TiGa₂Al₃ [P4̄m2, no. 115]
functional: r²SCAN
DOS near EF (about ±0.4 eV): 0.421 states/eV per atom

Zr₃Ru₃Ge₂Si [P6̄2m, no. 189]
functional: PBEsol
DOS near EF (about ±0.4 eV): 0.487 states/eV per atom

La2Cu4Zn3In [P-4m2], neutral Cu vacancy (site 3 of 3), 30-atom cell
functional: WC
DOS near EF (about ±0.4 eV): 0.678 states/eV per atom

Mg₃PdCu [Cmcm, no. 63], neutral magnesium antisite on the copper site, calculated in a cell of 30 atoms
functional: HSE06
DOS near EF (about ±0.4 eV): 0.273 states/eV per atom

Rh₂PtIn [P4/mmm, no. 123]
functional: AM05
DOS near EF (about ±0.4 eV): 0.965 states/eV per atom

Ti₂ZnSb₃ [P4̄m2, no. 115], neutral titanium vacancy, calculated in a cell of 24 atoms
functional: r²SCAN
DOS near EF (about ±0.4 eV): 0.634 states/eV per atom

MoVS₃Se [P3m1, no. 156], neutral molybdenum vacancy (next to 6 S), calculated in a cell of 36 atoms
functional: r2SCAN+rVV10
DOS near EF (about ±0.4 eV): 0.216 states/eV per atom
spin polarisation near the Fermi level: -34.11 %
total spin moment ms of the cell: 5.724 Bohr magnetons
maximum site-projected spin moment: 0.957 Bohr magnetons

SrAgIn2Sn [I4mm], neutral Sr vacancy, 25-atom cell
functional: r²SCAN
DOS near EF (about ±0.4 eV): 0.298 states/eV per atom

CaZr₃N₄ [P6₃/mmc, no. 194], neutral nitrogen vacancy (next to 6 Zr), calculated in a cell of 48 atoms
functional: HSE06
DOS near EF (about ±0.4 eV): 0.222 states/eV per atom

ordered YSe₀.₇₅S₀.₂₅ [Pm3̄m, no. 221], neutral sulfur antisite on the selenium site, calculated in a cell of 32 atoms
functional: HSE06
DOS near EF (about ±0.4 eV): 0.430 states/eV per atom

Ba₂CaPd₃Bi₄ [P4̄m2, no. 115], neutral palladium antisite on the bismuth site (site 2 of 3), calculated in a cell of 30 atoms
functional: LDA
DOS near EF (about ±0.4 eV): 0.523 states/eV per atom

Zr2NiAu3Al2 [P3m1]
functional: r2SCAN+rVV10
DOS near EF (about ±0.4 eV): 0.455 states/eV per atom

A15 Nb₃Ge, lithium substituting for germanium, x_Li = 25%
functional: HSE06
remark: doubtful: the average over energy may be far from the value at the Fermi level itself, and can even change the other way
DOS near EF (about ±0.4 eV): 0.885 states/eV per atom

Fe₂O₃ [R3̄c, no. 167], aluminum substituting for iron, substitution level 1/16
functional: r²SCAN
remark: doubtful
DOS near EF (about ±0.4 eV): 0.257 states/eV per atom
spin polarisation near the Fermi level: -90.26 %
total spin moment ms of the cell: 47 Bohr magnetons
maximum site-projected spin moment: 3.949 Bohr magnetons

Hf4NiAl [P4/mcc], neutral Ni-on-Al antisite, 24-atom cell
functional: PBEsol
DOS near EF (about ±0.4 eV): 1.256 states/eV per atom

CaZrP₂ [R3̄m, no. 166], titanium substituting for zirconium, substitution level 1/7
functional: HSE12s
DOS near EF (about ±0.4 eV): 0.098 states/eV per atom

Sr₅InAl₈ [R3̄m, no. 166], barium substituting for strontium (18-fold site), substitution level 1/20
functional: r²SCAN
DOS near EF (about ±0.4 eV): 0.420 states/eV per atom

ZrNbMn₄ [F4̄3m, no. 216], lead substituting for niobium, substitution level 1/4
functional: HSE06
DOS near EF (about ±0.4 eV): 0.572 states/eV per atom
spin polarisation near the Fermi level: 5.43 %
maximum site-projected spin moment: 4.086 Bohr magnetons

TiCoNi₂Al₄ [P4/mmm, no. 123]
functional: LDA
DOS near EF (about ±0.4 eV): 0.589 states/eV per atom

Mg3Y3Rh2Zn [P31m], neutral O interstitial, 27-atom cell
functional: AM05
DOS near EF (about ±0.4 eV): 0.603 states/eV per atom

Ta₄B₇P [P6/mmm, no. 191], widely separated impurity pair
functional: rSCAN
DOS near EF (about ±0.4 eV): 0.325 states/eV per atom

IrPd₃Ge₂Si₂ [Pm, no. 6]
functional: PBEsol
DOS near EF (about ±0.4 eV): 0.258 states/eV per atom
G_Hill: 69.77 GPa
E_VRH: 184.2 GPa
Hill-averaged Poisson ratio: 0.320

RhPdGa [I4mm], neutral Pd-on-Ga antisite, 27-atom cell
functional: BEEF-vdW
DOS near EF (about ±0.4 eV): 0.769 states/eV per atom

Hf₇Nb₁₂Mo₂W₇C₂₁ [R3, no. 146], widely separated impurity pair
functional: PBEsol
DOS near EF (about ±0.4 eV): 0.329 states/eV per atom